compound  case  method  remark  result
ClF3 adsorption on GaN(0001) covered by NH2 on 0.75 and NH3 on 0.25 of the top Ga atoms  coverage 0.95 per nm², intact  RPBE-D3//r2SCAN+rVV10  not checked against measurements; the slab has an unscreened polarization field; at best metastable, as a reacted form is lower in r2SCAN+rVV10  adsorption energy (negative if bound) -0.94 eV
Mo(CO)6 adsorbed on bare wurtzite ZnO(10-10)  coverage 0.75 per nm², intact  RPBE-D3//r2SCAN+rVV10  not checked against measurements  adsorption energy (negative if bound) -0.94 eV
Rh(acac)(cod) adsorbed on Rh(211) precovered with 7.3 CO per nm²  1.78 nm² cell, acac: acetylacetonate, cod: 1,5-cyclooctadiene  RPBE//rev-vdW-DF2  the same calculation in rev-vdW-DF2 missed its lab check on clean surfaces  adsorption energy (negative if bound) 2.09 eV; change in adsorption energy from the clean surface (positive if weaker) 2.24 eV
CH3(ads) on Ir(211) precovered with cyclopentadienyl (Cp) groups at 1.6 per nm²  1.82 nm² cell  RPBE//rev-vdW-DF2  the same calculation in rev-vdW-DF2 missed its lab check on clean surfaces  adsorption energy (negative if bound) -2.04 eV
HCOOH adsorbed on Mo(321) precovered with 2.7 CH2CHCH2 per nm²  1.11 nm² cell  optB88-vdW//rev-vdW-DF2  the same calculation in rev-vdW-DF2 missed its lab check on clean surfaces  adsorption energy (negative if bound) -1.67 eV; change in adsorption energy from the clean surface (positive if weaker) 0.09 eV
Ti(NMe2)4 adsorbed on hydroxylated β-Ga2O3(010), with 5.8 terminal OH and 5.8 bridging OH per nm²  coverage 0.73 per nm², intact  RPBE-D3//r2SCAN+rVV10  not checked against measurements; partly dissociated, with a bond stretched by over 18%; at best metastable, as a reacted form is lower in r2SCAN+rVV10  adsorption energy (negative if bound) -1.09 eV
NH2 adsorbed on β-Si3N4(10-10) with 4.5 NH2 and 4.5 NH per nm²  coverage 0.76 per nm², intact  r2SCAN+rVV10  not checked against measurements  adsorption energy (negative if bound) -0.38 eV
H2 adsorbed on Ru(0001) precovered with 1.9 cod per nm²  1.59 nm² cell, cod: 1,5-cyclooctadiene  optB88-vdW//rev-vdW-DF2  the same calculation in rev-vdW-DF2 missed its lab check on clean surfaces; an adsorbed state may be short-lived; only a state on top of the layer, and a chemisorbed one may have been missed  adsorption energy (negative if bound) 0.09 eV
AlEt3 adsorbed on a free monolayer of WS2  coverage 0.72 per nm², intact  HSE06-D3//r2SCAN+rVV10  not checked against measurements; counts from the monomer, though the vapour can be largely dimers  adsorption energy (negative if bound) -1.11 eV
Si-terminated HfSi(210) (lattice constants b < c < a) with adsorbed SiI4  -  rev-vdW-DF2  this method missed its lab check; an adsorbate has partly split; a pose with a barely broken bond is lower; some starts fell apart, so it may be short-lived  adsorption energy (negative if bound) -3.47 eV; formation energy (against HI(g), SiH4(g) and H2(g)) -6.14 eV
NH2/m-ZrO2(-111), hydroxylated (terminal OH: 2.3 nm⁻², bridging OH: 2.3 nm⁻², H2O: 2.3 nm⁻²)  coverage 0.75 per nm², intact  HSE06-D3//r2SCAN+rVV10  not checked against measurements  adsorption energy (negative if bound) -1.01 eV
SiH3N(CH3)2 adsorbed on the PF3-precovered Si-terminated NiSi2(111) surface (1.7 PF3/nm²)  1.15 nm² cell  r2SCAN+rVV10//rev-vdW-DF2  the same calculation in rev-vdW-DF2 missed its lab check on clean surfaces; an adsorbed state may be short-lived  adsorption energy (negative if bound) -1.22 eV; change in adsorption energy from the clean surface (positive if weaker) -0.16 eV
MeOH adsorbed on bare Ni(100)  coverage 1.04 per nm², intact  vdW-DF2  the same calculation in r2SCAN+rVV10 missed its lab check  adsorption energy (negative if bound) -0.47 eV
CF on a Si(100)-(2×1) slab whose dimers each hold one OH and one H, with all OH on the same side of the row  coverage 0.85 per nm², intact  rev-vdW-DF2//r2SCAN+rVV10  not checked against measurements; the surface is metastable, as it has a lower form; at best metastable, as a reacted form is lower in r2SCAN+rVV10  adsorption energy (negative if bound) -1.25 eV
Si2Cl6 adsorbed on Ni-terminated δ-Ni2Si(100) (axes b < a < c) precovered with 22.9 Ni per nm²  1.05 nm² cell  r2SCAN+rVV10//rev-vdW-DF2  the same calculation in rev-vdW-DF2 missed its lab check on clean surfaces; may include the slab's own magnetism  adsorption energy (negative if bound) -1.54 eV; change in adsorption energy from the clean surface (positive if weaker) -0.20 eV
Cl2 adsorbate on θ-TaN(0001) with 100% NH occupancy of the next N layer sites  coverage 1.12 per nm², intact  rev-vdW-DF2  not checked against measurements; an idealized termination; at best metastable, as a reacted form is lower in r2SCAN+rVV10  adsorption energy (negative if bound) -0.59 eV